[HSE] amorphous Si73La20Ta7 oxide (remark: a learned potential made the glass): calculated energy gap including band tails = 5.20 eV
[r2SCAN+rVV10] amorphous silicon lanthanum aluminum oxynitride (Si0.5La0.3Al0.2O0.7N0.7) (remark: a learned potential made the glass): ρ = 4.265 g/cm^3, tensile modulus = 119 GPa, average cation coordination = 4.86, average bond length d_avg = 2.088 angstrom, formation energy E_f = -2.30 eV/atom
[r2SCAN+rVV10] amorphous S0.4Te0.37Ge0.13P0.1 (remark: a learned potential made the glass): ρ = 3.947 g/cm^3, tensile modulus = 18.3 GPa, average CN = 2.43, average bond length d_avg = 2.403 angstrom, formation energy E_f = -0.0775 eV/atom
[HSE] amorphous Al0.35Si0.27La0.2Ta0.18Ox (remark: a learned potential made the glass): calculated energy gap including band tails = 5.25 eV
[r2SCAN+rVV10] amorphous B0.52Si0.48Ox (remark: a learned potential made the glass): ρ = 2.117 g/cm^3, tensile modulus = 42.9 GPa, average cation coordination = 3.47, average bond length d_avg = 1.506 angstrom, formation energy E_f = -2.75 eV/atom
[r2SCAN+rVV10] amorphous Zn0.5Si0.25W0.2Mg0.05Ox (remark: a learned potential made the glass): ρ = 4.994 g/cm^3, tensile modulus = 69.4 GPa, average cation coordination = 4.42, average bond length d_avg = 1.871 angstrom, formation energy E_f = -2.23 eV/atom
[r²SCAN] amorphous Hf64Lu30Ti6 oxide (remark: a learned potential made the glass): ε(0) = 18.4
[HSE] amorphous La0.65Si0.22Al0.13Ox (remark: a learned potential made the glass): calculated energy gap including band tails = 5.32 eV
[r2SCAN with HSE06's shift] amorphous Sb32Ge6S50Te12 (remark: a learned potential made the glass; this method failed a lab check: Tauc gap, between like materials): calculated Tauc bandgap E_g = 1.45 eV
[r2SCAN with HSE06's shift] amorphous Sb40S41Se10Te9 (remark: a learned potential made the glass; this method failed a lab check: Tauc gap, between like materials): calculated Tauc bandgap E_g = 1.53 eV
[r²SCAN] amorphous Al0.57Y0.36Si0.07Ox (remark: a learned potential made the glass): energy of formation = -3.371 eV/atom
[r²SCAN] amorphous Hf0.73Si0.11Ti0.11Ta0.05Ox (remark: a learned potential made the glass): ε(0) = 16.4
[r2SCAN+rVV10] amorphous Ta0.88Ti0.12Ox (remark: a learned potential made the glass): ρ = 7.326 g/cm^3, tensile modulus = 101 GPa, average cation coordination = 5.68, average bond length d_avg = 1.959 angstrom, formation energy E_f = -3.05 eV/atom
[r2SCAN with HSE06's shift] amorphous Si0.63Al0.22B0.1Y0.05Ox (remark: a learned potential made the glass): calculated Tauc bandgap E_g = 6.75 eV, refractive index (633 nm) = 1.487
[r2SCAN with HSE06's shift] amorphous Te0.54Sb0.39Ge0.07 (remark: a learned potential made the glass): refractive index (1550 nm) = 5.001
[r²SCAN] amorphous Si0.51Al0.25Y0.24Ox (remark: a learned potential made the glass): ε(0) = 7.71
[r²SCAN] amorphous Si0.52K0.3B0.18Ox (remark: a learned potential made the glass): ε(0) = 5.93
[r2SCAN with HSE06's shift] amorphous Se0.51Sb0.4P0.09 (remark: a learned potential made the glass): refractive index (1550 nm) = 3.513
[r2SCAN with HSE06's shift] amorphous Y40Al30Si30 oxide (remark: a learned potential made the glass): calculated Tauc bandgap E_g = 6.19 eV, refractive index (633 nm) = 1.763
[r²SCAN] amorphous tantalum silicon magnesium oxynitride (Ta0.45Si0.35Mg0.2O1.012N0.675) (remark: a learned potential made the glass): energy of formation = -2.099 eV/atom
[r²SCAN] amorphous Si0.62P0.17B0.16Y0.05Ox (remark: a learned potential made the glass): ε(0) = 4.26
[r2SCAN with HSE06's shift] amorphous Ti0.5Ta0.26Zr0.24Ox (remark: a learned potential made the glass): calculated Tauc bandgap E_g = 4.22 eV, refractive index (633 nm) = 2.290
[r2SCAN with HSE06's shift] amorphous silicon yttrium aluminum oxynitride (Si0.59Y0.3Al0.11O1.013N0.522) (remark: a learned potential made the glass): calculated Tauc bandgap E_g = 4.87 eV, refractive index (633 nm) = 1.865
[r²SCAN] amorphous Si50B35P15 oxide (remark: a learned potential made the glass): ε(0) = 3.98
[r2SCAN+rVV10] amorphous Y38Si32Al30 oxide (remark: a learned potential made the glass): ρ = 3.812 g/cm^3, tensile modulus = 111 GPa, average cation coordination = 5.06, average bond length d_avg = 2.005 angstrom, formation energy E_f = -3.39 eV/atom
[r²SCAN] amorphous Ti0.56Ca0.39B0.05 (remark: a learned potential made the glass): ρ = 2.714 g/cm^3, average CN = 11.8, average bond length d_avg = 3.258 angstrom, formation energy E_f = 0.216 eV/atom
[r²SCAN] amorphous Ni0.5W0.38Ir0.12 (remark: a learned potential made the glass): ρ = 15.40 g/cm^3, average CN = 12.2, average bond length d_avg = 2.647 angstrom, formation energy E_f = 0.114 eV/atom
[r2SCAN+rVV10] amorphous Nb0.58Bi0.42Ox (remark: a learned potential made the glass): ρ = 6.240 g/cm^3, tensile modulus = 60.4 GPa, average cation coordination = 5.68, average bond length d_avg = 2.115 angstrom, formation energy E_f = -2.36 eV/atom
[r2SCAN+rVV10] amorphous Ge50Sb13Sn6S31 (remark: a learned potential made the glass): ρ = 4.633 g/cm^3, tensile modulus = 46.1 GPa, average CN = 3.27, average bond length d_avg = 2.502 angstrom, formation energy E_f = -0.0548 eV/atom
[r2SCAN+rVV10] amorphous silicon zirconium oxide (Zr/(Si+Zr) = 0.05) (remark: a learned potential made the glass): ρ = 2.352 g/cm^3, tensile modulus = 66.4 GPa, average cation coordination = 4.04, average bond length d_avg = 1.644 angstrom, formation energy E_f = -2.98 eV/atom
[r²SCAN] amorphous Fe0.42B0.35Ni0.23 (remark: a learned potential made the glass): ρ = 7.318 g/cm^3, average CN = 11.8, average bond length d_avg = 2.357 angstrom, formation energy E_f = -0.0659 eV/atom
[r²SCAN] amorphous silicon tantalum oxynitride (Si0.81Ta0.19O1.275N0.547) (remark: a learned potential made the glass): energy of formation = -2.258 eV/atom